According to hybrid DFT (HSE06), interstitially incorporated C close to where the SiO₂ film meets the 4H-SiC(11̄00) substrate (in amorphous SiO₂, 1.0 Å from interface 2, coordinated by 1 C and 3 Si in charge state +2 and by 1 C and 2 Si in charge state -2) (remark: one site in one model; its depth differs with its charge) has a total spin magnetization in charge state -2 of 0.00 μ_B, a shortest bond distance from the C atom, to a neighboring C, charge state -2 of 1.360 angstrom and an IAO charge of the C atom, charge state -2 of -0.68 e.

According to HSE06+D3(BJ), an O vacancy with added Cl near the interface of amorphous HfO₂ on monolayer MoS₂ (distance from interface 1 into the amorphous HfO₂: 1.1 Å) (remark: one site in one model) has a total spin magnetization in charge state +1 of 0.00 μ_B, a d_min of the Cl atom (bond to Hf, q = +1) of 2.488 angstrom and an IAO charge of the Cl atom, charge state +1 of -0.26 e.

According to hybrid DFT (HSE06), nitrogen vacancy near the HfO₂/GaN(0001) interface (GaN (0001̄) N-face against HfO₂, interface 2, 3.5 Å into GaN, site bonded to 4 Ga) (remark: one site in one model) has a total spin magnetization in charge state 0 of 1 μ_B, a d_min(Ga–Ga) across the vacancy, q = 0 of 2.93 angstrom and a largest Hirshfeld-projected spin on any one atom, an Ga atom, charge state 0 of 0.24 μ_B.

At the hybrid DFT (HSE06) level, an O vacancy with 2 N in place of 2 O beside it near the interface of amorphous SiO2 on amorphous InGaZnO4 (0.7 Å into the amorphous InGaZnO4 from interface 2) (remark: one site in one model; its depth differs with its charge) shows a total spin magnetization in charge state +1 of 1 μ_B and a largest Hirshfeld-projected spin on any one atom, an N atom, charge state +1 of 0.79 μ_B.

At the hybrid DFT (HSE06) level, V_Ga near the Al₂SiO₅/(0001)-oriented GaN interface (in GaN, 4.1 Å from interface 2 (GaN (0001̄), N face, against Al₂SiO₅), 4 N neighbours) (remark: one site in one model) shows a total spin magnetization in charge state -1 of 2 μ_B, a d_min(N–N) across the vacancy, q = -1 of 3.38 angstrom and a largest Hirshfeld-projected spin on any one atom, an N atom, charge state -1 of 0.75 μ_B.

At the hybrid DFT (HSE06) level, phosphorus vacancy in the vicinity of the interface between a pseudomorphic In₀.₅Ga₀.₅P layer and GaAs(001) (0.7 Å into In₀.₅Ga₀.₅P from interface 1, local environment 3 Ga + 1 In) (remark: one site in one model) shows a total spin magnetization in charge state +3 of 0.00 μ_B and a d_min(Ga-In) across the vacancy, q = +3 of 4.80 angstrom.

According to hybrid DFT (HSE06), Al on Si's site near the interface of pseudomorphic Si0.75Ge0.25 on Si(001) (2.1 Å into the Si0.75Ge0.25 from interface 1, at a site bonded to 4 Si) (remark: one site in one model) has a total spin magnetization in charge state -1 of 0.00 μ_B, a d_min of the Al atom (bond to Si, q = -1) of 2.413 angstrom and an IAO charge of the Al atom, charge state -1 of -0.01 e.

According to hybrid DFT (HSE06), an O vacancy with added F near the interface of monoclinic HfO₂(001) on amorphous SiO₂ (1.5 Å from interface 1 in m-HfO₂) (remark: one site in one model) has a total spin magnetization in charge state +1 of 0.00 μ_B, a d_min of the F atom (bond to Hf, q = +1) of 2.109 angstrom and an IAO charge of the F atom, charge state +1 of -0.50 e.

At the hybrid DFT (HSE06) level, V_O with added F near the a-Al₂O₃/a-SiO₂ interface (distance from interface 1 into the amorphous SiO₂: 1.7 Å) (remark: one site in one model) shows a total spin magnetization in charge state -1 of 0.00 μ_B, a d_min of the F atom (bond to Si, q = -1) of 1.656 angstrom and an IAO charge of the F atom, charge state -1 of -0.47 e.

According to hybrid DFT (HSE06), substitutional Al on the Ga site near the interface of Al₀.₂₅Ga₀.₇₅N grown pseudomorphically on GaN(0001) (GaN (0001) Ga-face against Al₀.₂₅Ga₀.₇₅N, interface 1, 3.6 Å into GaN, site bonded to 4 N) (remark: one site in one model) has a total spin magnetization in charge state 0 of 0.00 μ_B, a d_min of the Al atom (bond to N, q = 0) of 1.895 angstrom and an IAO charge of the Al atom, charge state 0 of 1.08 e.

At the hybrid DFT (HSE06) level, an O vacancy near the interface of amorphous La2O3 on amorphous HfO2 (1.2 Å into the amorphous La2O3 from interface 1, at a site bonded to 1 Hf + 3 La) (remark: one site in one model) shows a total spin magnetization in charge state 0 of 0.00 μ_B and a d_min(La–La) across the vacancy, q = 0 of 3.43 angstrom.

According to hybrid DFT (HSE06), a Si vacancy near the interface of Si3N4 on Si(001) (1.2 Å into the Si from interface 1, at a site bonded to 2 N + 2 Si) (remark: one site in one model; the defect moves or rebonds away from this site; its rebonding leaves an atom further out short of a bond) has a total spin magnetization in charge state 0 of 0.00 μ_B and a d_min(N-Si) across the vacancy, q = 0 of 1.65 angstrom.

According to hybrid DFT (HSE06), an As vacancy near the interface of Al2O3 on In0.5Ga0.5As(110) (0.6 Å into the In0.5Ga0.5As from interface 1, the upper (110) face of In0.5Ga0.5As against Al2O3, at a site bonded to 1 Al + 2 Ga + 1 In) (remark: one site in one model) has a total spin magnetization in charge state 0 of 1 μ_B, a d_min(Ga-In) across the vacancy, q = 0 of 2.99 angstrom and a largest Hirshfeld-projected spin on any one atom, an Ga atom, charge state 0 of 0.19 μ_B.

At the RPBE-D3(0) on r2SCAN+rVV10 geometries level, an individual Br atom on a defect-free, free-standing trigonal prismatic (1H) WS₂ monolayer (transition-state structure for through-plane transport) (remark: bonds of the sheet break open; new bonds form within the sheet) shows a net spin magnetisation of 1 μ_B.

According to hybrid DFT (HSE06), a (V_N + 2H) defect near the interface of Si₃N₄ on the polar surfaces of GaN (depth 1.4 Å in a-Si₃N₄ from interface 2 with the N face (0001̄) of GaN) (remark: one site in one model) has a total spin magnetization in charge state +1 of 0.00 μ_B.

At the hybrid DFT (HSE06) level, interstitial H near the Al₂O₃/Si(001) interface (0.5 Å into the amorphous Al2O3 from interface 1, the upper (001) face of Si against Al2O3, bonded to 1 O at charge +1, bonded to 1 Al at charge -1) (remark: one site in one model) shows a total spin magnetization in charge state -1 of 0.00 μ_B, a d_min of the H atom (bond to Al, q = -1) of 1.659 angstrom and an IAO charge of the H atom, charge state -1 of -0.28 e.